Computed values

compound & case & method & remark & result \\
\hline
cyclopentadienyl adsorbates on the Al/Ni-terminated NiAl(110) surface & 1.64 nm² surface supercell & optB88-vdW//rev-vdW-DF2 & not checked against measurements & E_f per adsorbate at 5.5 nm⁻² (average, referenced to CH4(g) and H2(g)) 6.32 eV \\
NH2* adlayer on Mo–Si-terminated tetragonal MoSi2(110) & 1.25 nm² surface supercell & r2SCAN+rVV10//rev-vdW-DF2 & not checked against measurements; the surface itself rearranges; at best metastable in rev-vdW-DF2; lies above a mixture of thinner and denser layers in rev-vdW-DF2 & E_f per adsorbate at 13.6 nm⁻² (average, referenced to NH3(g) and H2(g)) -0.14 eV \\
an adlayer of SiCl on Si-terminated ZrSi2(021) (axes c < a < b) & 0.92 nm² cell & r2SCAN+rVV10//rev-vdW-DF2 & not checked against measurements & average formation energy ΔE_form per adsorbed species at 1.1 adsorbates/nm², with gaseous SiH4, HCl and H2 as references -1.76 eV; average formation energy ΔE_form per adsorbed species at 2.2 adsorbates/nm², with gaseous SiH4, HCl and H2 as references -1.62 eV; average formation energy ΔE_form per adsorbed species at 3.3 adsorbates/nm², with gaseous SiH4, HCl and H2 as references -1.62 eV; average formation energy ΔE_form per adsorbed species at 5.5 adsorbates/nm², with gaseous SiH4, HCl and H2 as references -1.32 eV; average formation energy ΔE_form per adsorbed species at 6.6 adsorbates/nm², with gaseous SiH4, HCl and H2 as references -1.26 eV; average formation energy ΔE_form per adsorbed species at 7.6 adsorbates/nm², with gaseous SiH4, HCl and H2 as references -1.22 eV \\
tetragonal WSi2(112) slab with Si termination and a CN adsorbate layer & 1.24 nm² surface supercell & RPBE//rev-vdW-DF2 & not checked against measurements; the surface itself rearranges & average formation energy ΔE_form per adsorbed species at 4.8 adsorbates/nm², with gaseous CH4, NH3 and H2 as references 2.82 eV; average formation energy ΔE_form per adsorbed species at 9.6 adsorbates/nm², with gaseous CH4, NH3 and H2 as references 3.22 eV \\
OH/W(110) & 1.14 nm² surface supercell & RPBE//rev-vdW-DF2 & - & E_f per adsorbate at 12.3 nm⁻² (average, referenced to H2O(g) and H2(g)) -0.71 eV; E_f per adsorbate at 14.1 nm⁻² (average, referenced to H2O(g) and H2(g)) -0.66 eV; E_f per adsorbate at 14.9 nm⁻² (average, referenced to H2O(g) and H2(g)) -0.55 eV \\
adlayer of dmpd on Ru(10-11) & 0.93 nm² cell, dmpd: 2,4-dimethylpentadienyl & rev-vdW-DF2 & not checked against measurements; a forced packing, past saturation & E_f per adsorbate at 3.2 nm⁻² (average, referenced to CH4(g) and H2(g)) 5.35 eV \\
SiF/Ir(211) & 1.09 nm² surface supercell & RPBE//rev-vdW-DF2 & at best metastable in rev-vdW-DF2 & average formation energy ΔE_form per adsorbed species at 11.9 adsorbates/nm², with gaseous HF, SiH4 and H2 as references -2.17 eV \\
surface-bound NH2 on the mixed Co/Si-terminated (100) plane of CoSi & 1.17 nm² surface supercell & rev-vdW-DF2 & not checked against measurements; the surface itself rearranges & E_f per adsorbate at 8.5 nm⁻² (average, referenced to NH3(g) and H2(g)) -0.43 eV; E_f per adsorbate at 10.2 nm⁻² (average, referenced to NH3(g) and H2(g)) -0.35 eV; E_f per adsorbate at 11.1 nm⁻² (average, referenced to NH3(g) and H2(g)) -0.26 eV; E_f per adsorbate at 11.9 nm⁻² (average, referenced to NH3(g) and H2(g)) -0.16 eV; E_f per adsorbate at 15.4 nm⁻² (average, referenced to NH3(g) and H2(g)) 0.26 eV \\
(100) facet of δ-Ni2Si (b < a < c setting), Ni-terminated, with adsorbed SiH & 1.05 nm² surface supercell & RPBE//rev-vdW-DF2 & not checked against measurements; lies above a mixture of thinner and denser layers in rev-vdW-DF2 & E_f per adsorbate at 3.8 nm⁻² (average, referenced to SiH4(g) and H2(g)) -0.64 eV; E_f per adsorbate at 5.7 nm⁻² (average, referenced to SiH4(g) and H2(g)) -0.62 eV \\
an adlayer of CH3C on Si-terminated C49-TiSi2(021) (axes a < c < b) & 1.36 nm² cell & RPBE//rev-vdW-DF2 & not checked against measurements; the surface itself rearranges & E_f per adsorbate at 8.8 nm⁻² (average, referenced to CH4(g) and H2(g)) 3.13 eV; E_f per adsorbate at 11.1 nm⁻² (average, referenced to CH4(g) and H2(g)) 3.56 eV \\
layer of atomic oxygen adsorbed on the nitrogen-terminated (10-11) face of ε-TaN & 1.12 nm² surface supercell & RPBE//rev-vdW-DF2 & not checked against measurements; the surface itself rearranges; may be far too high, as forms that rebuild the surface were set aside & ΔEf per adsorbate at 17.9 nm^-2 vs. O2(g), mean -2.16 eV \\
adsorbed layer of Cl atoms on Al-terminated Al3Ta(110) & 1.4 nm² surface supercell & rev-vdW-DF2 & not checked against measurements & ΔEf per adsorbate at 0.7 nm^-2 vs. Cl2(g), mean -2.48 eV; ΔEf per adsorbate at 2.9 nm^-2 vs. Cl2(g), mean -2.40 eV; ΔEf per adsorbate at 4.3 nm^-2 vs. Cl2(g), mean -2.35 eV \\
atomic N overlayer on Si-terminated IrSi(011), with axes b < a < c & 1.57 nm² surface supercell & optB88-vdW//rev-vdW-DF2 & not checked against measurements & ΔEf per adsorbate at 0.6 nm^-2 vs. N2(g), mean 0.70 eV \\
homoatomic Pt adatoms on the platinum (111) surface & 1.29 nm² surface supercell & RPBE//rev-vdW-DF2 & not checked against measurements; at best metastable in rev-vdW-DF2; lies above a mixture of thinner and denser layers in rev-vdW-DF2 & E_form per adsorbate (mean, 15.5 nm⁻², μ_Pt = bulk Pt) 0.09 eV \\
N adatom layer on the (111) face of molybdenum & 1.2 nm² surface supercell & optB88-vdW//rev-vdW-DF2 & the surface itself rearranges & ΔEf per adsorbate at 8.3 nm^-2 vs. N2(g), mean -1.48 eV; ΔEf per adsorbate at 11.6 nm^-2 vs. N2(g), mean -1.31 eV; ΔEf per adsorbate at 14.1 nm^-2 vs. N2(g), mean -1.19 eV; ΔEf per adsorbate at 17.5 nm^-2 vs. N2(g), mean -0.95 eV; ΔEf per adsorbate at 19.1 nm^-2 vs. N2(g), mean -0.86 eV; ΔEf per adsorbate at 20.0 nm^-2 vs. N2(g), mean -0.81 eV \\
adlayer of CoCp on Co(0001) & 1.33 nm² surface supercell & optB88-vdW//rev-vdW-DF2 & not checked against measurements & E_f per adsorbate at 0.8 nm⁻² (average, referenced to Co(s), CH4(g) and H2(g)) 5.13 eV; E_f per adsorbate at 1.5 nm⁻² (average, referenced to Co(s), CH4(g) and H2(g)) 5.16 eV; E_f per adsorbate at 2.3 nm⁻² (average, referenced to Co(s), CH4(g) and H2(g)) 5.13 eV; E_f per adsorbate at 3.0 nm⁻² (average, referenced to Co(s), CH4(g) and H2(g)) 5.19 eV; E_f per adsorbate at 4.5 nm⁻² (average, referenced to Co(s), CH4(g) and H2(g)) 5.76 eV; E_f per adsorbate at 5.3 nm⁻² (average, referenced to Co(s), CH4(g) and H2(g)) 5.97 eV \\
layer of SiH3 adsorbed on the silicon-terminated (210) face of TiSi (indexed with b < c < a) & 0.97 nm² surface supercell & rev-vdW-DF2 & not checked against measurements & E_f per adsorbate at 1.0 nm⁻² (average, referenced to SiH4(g) and H2(g)) -0.96 eV; E_f per adsorbate at 2.1 nm⁻² (average, referenced to SiH4(g) and H2(g)) -1.00 eV; E_f per adsorbate at 3.1 nm⁻² (average, referenced to SiH4(g) and H2(g)) -1.00 eV; E_f per adsorbate at 4.1 nm⁻² (average, referenced to SiH4(g) and H2(g)) -0.97 eV; E_f per adsorbate at 5.1 nm⁻² (average, referenced to SiH4(g) and H2(g)) -0.89 eV; E_f per adsorbate at 6.2 nm⁻² (average, referenced to SiH4(g) and H2(g)) -0.76 eV \\
SiH3/Cu(111) & 0.9 nm² surface supercell & RPBE//rev-vdW-DF2 & at best metastable in rev-vdW-DF2 & E_f per adsorbate at 8.9 nm⁻² (average, referenced to SiH4(g) and H2(g)) 0.71 eV \\
adsorbed layer of F atoms on Si-terminated Mo3Si(110) & 1.35 nm² surface supercell & rev-vdW-DF2 & not checked against measurements; the surface itself rearranges; may be far too high, as forms that rebuild the surface were set aside & ΔEf per adsorbate at 17.7 nm^-2 vs. F2(g), mean -3.58 eV; ΔEf per adsorbate at 19.2 nm^-2 vs. F2(g), mean -3.51 eV \\
surface-bound CH3C on the mixed Al/Co-terminated (110) plane of CoAl & 0.91 nm² surface supercell & optB88-vdW//rev-vdW-DF2 & not checked against measurements; the program warned about an electronic state & E_f per adsorbate at 5.5 nm⁻² (average, referenced to CH4(g) and H2(g)) 1.37 eV; E_f per adsorbate at 6.6 nm⁻² (average, referenced to CH4(g) and H2(g)) 1.46 eV; E_f per adsorbate at 7.7 nm⁻² (average, referenced to CH4(g) and H2(g)) 1.63 eV; E_f per adsorbate at 8.8 nm⁻² (average, referenced to CH4(g) and H2(g)) 1.77 eV \\
an adlayer of NH on Si-terminated PtSi(011) (axes b < a < c) & 1.58 nm² cell & r2SCAN+rVV10//rev-vdW-DF2 & not checked against measurements; the surface itself rearranges; at best metastable in rev-vdW-DF2; lies above a mixture of thinner and denser layers in rev-vdW-DF2 & E_f per adsorbate at 11.4 nm⁻² (average, referenced to NH3(g) and H2(g)) 0.50 eV; E_f per adsorbate at 12.0 nm⁻² (average, referenced to NH3(g) and H2(g)) 0.49 eV \\
adsorbed layer of C atoms on Si/Ti-terminated Ti5Si3(0001) & 1.44 nm² surface supercell & r2SCAN+rVV10//rev-vdW-DF2 & not checked against measurements; the surface itself rearranges; run without spin, with rev-vdW-DF2's change with spin added & E_f per adsorbate at 4.9 nm⁻² (average, referenced to CH4(g) and H2(g)) 0.44 eV; E_f per adsorbate at 6.3 nm⁻² (average, referenced to CH4(g) and H2(g)) 0.77 eV; E_f per adsorbate at 10.4 nm⁻² (average, referenced to CH4(g) and H2(g)) 1.26 eV; E_f per adsorbate at 14.6 nm⁻² (average, referenced to CH4(g) and H2(g)) 1.51 eV \\
adsorbed layer of Cl atoms on N/Ti-terminated TiN(100) & 1.07 nm² surface supercell & rev-vdW-DF2 & not checked against measurements; at best metastable in rev-vdW-DF2; a forced packing, past saturation & ΔEf per adsorbate at 12.1 nm^-2 vs. Cl2(g), mean -1.52 eV \\
an adlayer of atomic Al on Ni(111) & 0.85 nm² cell & r2SCAN+rVV10//rev-vdW-DF2 & not checked against measurements; lies above a mixture of thinner and denser layers in rev-vdW-DF2 & E_form per adsorbate (mean, 4.7 nm⁻², μ_Al = bulk Al) -0.64 eV; E_form per adsorbate (mean, 7.1 nm⁻², μ_Al = bulk Al) -0.78 eV \\